{"formula": "BaCdBiF", "sg": "P4/nmm", "case": "(100) surface, 4.6 Å film", "xc": "rev-vdW-DF2", "electron affinity [eV]": 3.22}
{"formula": "La8As3PSe4", "sg": "#166", "case": "H_i (q = 0) defect, calculated in a cell of 32 atoms", "xc": "r2SCAN meta-GGA", "largest shift of a host atom [Å]": 0.138}
{"formula": "Zr3Nb3C2N4", "sg": "P4mm", "case": "neutral Nb vacancy (site 2 of 3), 48-atom cell", "xc": "mBEEF", "density of states within about 0.4 eV of the Fermi level [states/eV per atom]": 0.292}
{"formula": "PtLa4SeS2", "sg": "#10", "case": "V_La (q = 0) defect (next to 1 Pt, 3 S and 2 Se), calculated in a cell of 32 atoms", "xc": "r2SCAN meta-GGA", "density of states within about 0.4 eV of the Fermi level [states/eV per atom]": 0.661}
{"formula": "AlIn5N3As3", "sg": "#8", "case": "Si_As defect (site 2 of 3), 1 out of 9", "xc": "mBEEF", "density of states within about 0.4 eV of the Fermi level [states/eV per atom]": 0.092}
{"formula": "Sr2YAgSe4", "sg": "P2/m", "xc": "DFT (PBEsol)", "formation energy [eV/atom]": -1.57}
{"formula": "Ga3CdPd8", "sg": "#1", "xc": "DFT (PBEsol)", "volume [Å³/atom]": 14.8}
{"formula": "Ge2Se3", "sg": "#166", "case": "Sb_Se defect (6-fold site), 1 out of 21", "xc": "DFT (PBEsol)", "remark": "doubtful: it includes the strain energy of another functional's geometry", "substitution energy [eV]": 0.72}
{"formula": "Al2Ag2La(100) surface", "sg": "#139", "case": "9.0 Å thick layer", "xc": "HSE12s", "remark": "doubtful: it includes the strain energy of another functional's geometry", "surface energy [J/m2]": 1.21}
{"formula": "MoUB4", "sg": "#65", "xc": "DFT-LDA", "remark": "doubtful", "formation energy [eV/atom]": -0.52}
{"formula": "VHfF6", "sg": "#225", "case": "Ti_V defect, 1 out of 4", "xc": "DD-PBE0", "remark": "doubtful", "largest spin moment on one atom [μB]": 2.732}
{"formula": "In2AuBaSi(100) surface", "sg": "#107", "case": "4.6 Å thick layer", "xc": "r2SCAN meta-GGA", "mean distance to the nearest neighbour [Å]": 2.772, "distance between the film's outermost nuclei [Å]": 2.838, "shortest distance between two atoms [Å]": 2.471}
{"formula": "Hf2SiAsTe2", "case": "neutral Si vacancy in a sheet, 54-atom cell, from the pure elements", "xc": "HSE06 hybrid DFT", "remark": "doubtful: it includes the strain energy of another functional's geometry", "formation energy [eV]": 0.92}
{"formula": "Cu5AgPt4", "sg": "#123", "xc": "EAM (force field)", "remark": "without LO-TO splitting", "highest zone-center phonon frequency [cm-1]": 236}
{"formula": "Ni3Cu2Ti", "sg": "#44", "xc": "r2SCAN meta-GGA", "bulk modulus [GPa]": 190}
{"formula": "CoHf3Ge2(001) surface", "sg": "#62", "case": "10.3 Å thick layer", "xc": "HSE06 hybrid DFT", "remark": "doubtful: it includes the strain energy of another functional's geometry", "surface energy [J/m2]": 1.94}